Calculated properties

| Crystal | Symmetry | Theory | Remark | E$_f$ [eV/atom] |
|---|---|---|---|---|
| Co2Ni2Cu | R3m | vdW-DF2 | doubtful: it includes the strain energy of another functional's geometry | 0.14 |
| Li$_4$CaP$_2$ | No. 166 | MS2 | doubtful: it includes the strain energy of another functional's geometry | -0.92 |